Computed values

Q: What does DFT (r2SCAN) give for Sc2AuGe2 (P4/mbm)?
A: The field gradient Vzz (Sc) is -2.11 ×10²¹ V/m², the field gradient's asymmetry (Sc) is 0.75, the quadrupole coupling size (Sc) is 11.2 MHz, the highest NQR line (Sc) is 2.26 MHz, the field gradient Vzz (Ge) is -12.3 ×10²¹ V/m² and the field gradient's asymmetry (Ge) is 0.04.

Task: estimate the r²SCAN+rVV10 result for Fr2Li2HfPo4 (C222).
Answer: field gradient Vzz (Po) 7.74 ×10²¹ V/m² and field gradient's asymmetry (Po) 0.55

Task: estimate the r²SCAN+rVV10 result for orthorhombic Cl₄H₁₃N₅O₂RuZn (Cmc2₁).
Answer: field gradient Vzz (Zn) -2.39 ×10²¹ V/m², field gradient's asymmetry (Zn) 0.23, quadrupole coupling size (Zn) 7.05 MHz, highest NQR line (Zn) 2.09 MHz, field gradient Vzz (Ru) 6.75 ×10²¹ V/m² and field gradient's asymmetry (Ru) 0.06

Q: What does r²SCAN+rVV10 give for triclinic C₁₀H₁₀N₂NaO₄ReS₂ (P1̄)?
A: The field gradient Vzz (Na) is 0.77 ×10²¹ V/m², the field gradient's asymmetry (Na) is 0.80, the quadrupole coupling size (Na) is 1.95 MHz, the highest NQR line (Na) is 1.07 MHz, the field gradient Vzz (Re) is 60.9 ×10²¹ V/m² and the field gradient's asymmetry (Re) is 0.12.